First-principles data

crystal & symmetry & case & functional & remark & result \\
\hline
Sn2Si5C & Pm & - & PBEsol & - & density of electronic states g(E) within roughly 0.4 eV on either side of the Fermi level 0.275 states/eV per atom \\
Ca$_{5}$Cu$_{2}$In & Fmmm & Mg replacing In, 1 in every 4 substituted & HSE06 & - & density of electronic states g(E) within roughly 0.4 eV on either side of the Fermi level 0.532 states/eV per atom \\
W$_{2}$MoAl & Ama2 & - & r2SCAN & - & density of electronic states g(E) within roughly 0.4 eV on either side of the Fermi level 0.378 states/eV per atom \\
HfNbSn$_{2}$S$_{8}$ & P3m1 & Bi replacing Sn (site 2 of 2), 1 in every 6 substituted & PBEsol & - & density of electronic states g(E) within roughly 0.4 eV on either side of the Fermi level 0.246 states/eV per atom \\
ordered Hf$_{0.5}$Ti$_{1.5}$CN & Pmmm & O replacing N (next to 2 Hf and 4 Ti), 12.5% O doping & r2SCAN & - & density of electronic states g(E) within roughly 0.4 eV on either side of the Fermi level 0.273 states/eV per atom \\
TaMoN & P4/nmm & As replacing N, 6.25% As doping & r2SCAN & - & density of electronic states g(E) within roughly 0.4 eV on either side of the Fermi level 0.279 states/eV per atom \\
Ba$_{2}$Au$_{3}$InGa$_{4}$ & P$\bar{4}$m2 & neutral Ba vacancy, supercell size: 30 atoms & r2SCAN & - & density of electronic states g(E) within roughly 0.4 eV on either side of the Fermi level 0.484 states/eV per atom \\
Mg$_{3}$La$_{4}$Co$_{2}$ & P2/m & neutral La vacancy (15-fold site), supercell size: 36 atoms & PBEsol & - & density of electronic states g(E) within roughly 0.4 eV on either side of the Fermi level 0.910 states/eV per atom \\
Hf$_{2}$Zr$_{2}$NbS$_{10}$ & P$\bar{3}$m1 & neutral Nb self-interstitial, supercell size: 45 atoms & r²SCAN+D3(BJ) & - & density of electronic states g(E) within roughly 0.4 eV on either side of the Fermi level 0.356 states/eV per atom \\
V$_{3}$PdCu & I4mm & neutral Pd vacancy, supercell size: 25 atoms & BEEF-vdW & - & density of electronic states g(E) within roughly 0.4 eV on either side of the Fermi level 0.965 states/eV per atom \\
YbPdTl & P31m & - & PBEsol & doubtful: the average over energy may be far from the value at the Fermi level itself, and can even change the other way & density of electronic states g(E) within roughly 0.4 eV on either side of the Fermi level 3.834 states/eV per atom \\
Y3PtGa3 & P-1 & neutral Pt-on-Ga antisite (next to 1 Ga and 3 Pt), 28-atom cell & PBEsol & - & density of electronic states g(E) within roughly 0.4 eV on either side of the Fermi level 0.726 states/eV per atom \\
Mg$_{2}$Ni$_{3}$As & R$\bar{3}$m & - & PBEsol+SOC & - & density of electronic states g(E) within roughly 0.4 eV on either side of the Fermi level 0.502 states/eV per atom \\
Cd4FeOTe4 & I-4 & - & PBEsol & - & density of electronic states g(E) within roughly 0.4 eV on either side of the Fermi level 0.353 states/eV per atom; spin polarisation of the electronic states near the Fermi level -77.74 %; highest spin magnetic moment among all atomic sites 3.102 Bohr magnetons \\
YCu4Ga8 & C2/m & Au substituting for Cu, 1 in 8 & r2SCAN & - & density of electronic states g(E) within roughly 0.4 eV on either side of the Fermi level 0.277 states/eV per atom \\
Ba$_{2}$PtPdGa$_{6}$ & R$\bar{3}$m & neutral Pd vacancy, supercell size: 40 atoms & r²SCAN+SOC & - & density of electronic states g(E) within roughly 0.4 eV on either side of the Fermi level 0.309 states/eV per atom \\
VRu$_{2}$Zn & Fm$\bar{3}$m & neutral Ru vacancy, supercell size: 32 atoms & r2SCAN & - & density of electronic states g(E) within roughly 0.4 eV on either side of the Fermi level 0.762 states/eV per atom \\
Pt$_{7}$ZnSi$_{2}$ & I4/mmm & - & SG4 & - & density of electronic states g(E) within roughly 0.4 eV on either side of the Fermi level 0.423 states/eV per atom \\
Rh$_{7}$Ge & Pmm2 & - & PBEsol & - & density of electronic states g(E) within roughly 0.4 eV on either side of the Fermi level 1.291 states/eV per atom \\
Rh$_{2}$AgSn$_{4}$ & R$\bar{3}$m & Fe replacing Rh, 1 in every 8 substituted & PBEsol & - & density of electronic states g(E) within roughly 0.4 eV on either side of the Fermi level 0.471 states/eV per atom; spin polarisation of the electronic states near the Fermi level -11.55 %; highest spin magnetic moment among all atomic sites 1.452 Bohr magnetons \\
CoAl$_{3}$ & P6$_{3}$/mmc & neutral Co vacancy, supercell size: 32 atoms & HSE06 & - & density of electronic states g(E) within roughly 0.4 eV on either side of the Fermi level 0.194 states/eV per atom \\
Co$_{8}$Pt & I4/mmm & - & PBEsol & - & density of electronic states g(E) within roughly 0.4 eV on either side of the Fermi level 1.112 states/eV per atom; spin polarisation of the electronic states near the Fermi level -57.23 %; highest spin magnetic moment among all atomic sites 1.711 Bohr magnetons \\
In$_{2}$CuAu$_{3}$Sn$_{3}$ & P3m1 & neutral In vacancy (4-fold site), supercell size: 36 atoms & HISS & - & density of electronic states g(E) within roughly 0.4 eV on either side of the Fermi level 0.315 states/eV per atom \\
BaLaZn$_{4}$ & P6/mmm & Ca replacing Ba, 25% Ca doping & LDA & - & density of electronic states g(E) within roughly 0.4 eV on either side of the Fermi level 0.758 states/eV per atom \\
TaWMo$_{2}$ & P4/mmm & neutral W-on-Mo antisite, supercell size: 32 atoms & HSE06 & - & density of electronic states g(E) within roughly 0.4 eV on either side of the Fermi level 0.379 states/eV per atom \\
NbW$_{2}$Cu$_{2}$Al$_{4}$ & C2/m & - & PBEsol & - & density of electronic states g(E) within roughly 0.4 eV on either side of the Fermi level 0.683 states/eV per atom \\
WMo9Ge4Si2 & P1 & Sn substituting for Si (next to 10 Mo), 1 in 4 & v2-sregTM & - & density of electronic states g(E) within roughly 0.4 eV on either side of the Fermi level 0.652 states/eV per atom \\
Ca$_{3}$Ag$_{7}$Zn$_{2}$ & C2/m & - & r2SCAN & - & density of electronic states g(E) within roughly 0.4 eV on either side of the Fermi level 0.460 states/eV per atom \\
MoSi2-type Au$_{2}$Al & - & As replacing Al, 1 in every 9 substituted & r2SCAN & - & density of electronic states g(E) within roughly 0.4 eV on either side of the Fermi level 0.249 states/eV per atom \\
Ca$_{2}$Ag$_{5}$Zn$_{2}$ & P4/mmm & Cd replacing Zn, 1 in every 8 substituted & HSE06 & - & density of electronic states g(E) within roughly 0.4 eV on either side of the Fermi level 0.338 states/eV per atom \\
Ca$_{2}$CoIn$_{8}$ & P4/mmm & - & PBEsol & - & density of electronic states g(E) within roughly 0.4 eV on either side of the Fermi level 0.468 states/eV per atom \\
TiRh2Ni & P4/mmm & Fe substituting for Ni, 1 in 8 & PBEsol & - & density of electronic states g(E) within roughly 0.4 eV on either side of the Fermi level 0.885 states/eV per atom; spin polarisation of the electronic states near the Fermi level -0.54 %; highest spin magnetic moment among all atomic sites 2.129 Bohr magnetons \\